Computed values

shorted parallel-plate capacitor made of (0001)-oriented WZ Al0.67Sc0.33N and (111)-oriented, titanium-terminated TiN electrodes, film 8 cation planes thick, ordered alloy, zigzag chains of the rarer cation, NaCl-structure TiN coherently strained to the film, abrupt single-domain model, Mo-substituted first metal plane of the top electrode, P away from the top interface by r2SCAN+rVV10 (remark: not checked against measurements; the electrode is strained by up to 5.6%; an electrode reconstructed) => out-of-plane polarisation at the film centre normalised to the bulk value 104 %
wurtzite-structured Zn0.67Mg0.33O(0001) thin film with molybdenum-terminated MoN(0001) top and bottom electrodes shorted together, 8 cation planes, zigzag-chain ordered alloy of the minority cation, NiAs-type MoN clamped to the film's in-plane lattice parameter, single-domain film by r2SCAN+rVV10 (remark: not checked against measurements; an interface reacted; carriers spilled into the film in r2SCAN+rVV10, so barriers and fields reflect a pinned band edge, not the interface) => out-of-plane polarisation at the film centre normalised to the bulk value 99 %
V(110)/w-GaN(0001)/V(110) capacitor in short circuit, 8 cation planes, bcc V adopting the film's in-plane lattice, monodomain film by r2SCAN+rVV10 (remark: not checked against measurements; an interface reacted; a band edge is near the Fermi level in r2SCAN+rVV10, so carriers may spill into the film) => out-of-plane polarisation at the film centre normalised to the bulk value 102 %